Relaxed structures from a DFT study of the gas-phase insertion SiH(CH3)3 + SiHCl → CH3SiH(CH3)SiHClCH3

They can include metastable forms and fragments. Learned potentials proposed many of the starting structures.

A free molecule (3 C, 1 Cl, 11 H and 2 Si atoms, singlet), relaxed in ωB97X-D3(BJ):
17
pbc="F F F"
C 1.384 -1.135 -1.713
H 0.751 -1.793 -2.328
H 1.533 -0.194 -2.266
H 2.364 -1.621 -1.588
Si 0.59 -0.783 -0.053
H 0.322 -2.065 0.666
C 1.688 0.312 1.001
H 2.676 -0.15 1.156
H 1.241 0.497 1.99
H 1.839 1.285 0.508
Si -1.426 0.329 -0.389
H -2.368 -0.42 -1.263
C -2.287 0.843 1.183
H -1.613 1.443 1.814
H -2.594 -0.047 1.755
H -3.183 1.443 0.965
Cl -0.917 2.056 -1.438
